Calculated properties

Calculations on MgCu₂SiS₂Se₂ in Fmm2 with DFT (LDA) yield a V/N of 19.2 Å³ per atom.

Calculations on SrHfPt₂ in P4/mmm with DFT (LDA) yield a V/N of 20.0 Å³ per atom.

With rVV10, we obtain for ZrPtS3Te in P3m1 (+0.5% biaxial strain in the (0001) plane) a V/N of 23.6 Å³ per atom.

Calculations on Nb₃AsP₂ in P-6m2 with DFT-PBEsol yield a V/N of 16.1 Å³ per atom.